Calculated properties

Formula, System, Method, Remark, Result
gaseous AsH(NEtMe)2, name: bis(ethylmethylamino)arsine, ωB97X-D3(BJ), -, Hirshfeld charge q(As) 0.25 e; Hirshfeld charge of the lone H atom attached to the central As atom -0.03 e; Hirshfeld charge on each ethylmethylamido ligand -0.11 e
gaseous AsH2(NiPr2)⁻, "doublet, anion of: (diisopropylamino)arsine", ωB97X-D3(BJ), the ion is at best metastable, Hirshfeld charge q(As) -0.25 e; Hirshfeld net atomic charge of each hydrogen atom bonded only to the central arsenic atom -0.06 e; q_Hirsh(NiPr₂) -0.63 e; spin population (Hirshfeld) of the arsenic atom 0.55; Hirshfeld spin density on each terminal H of the central As atom 0.02; NiPr2 ligand Hirshfeld spin population 0.42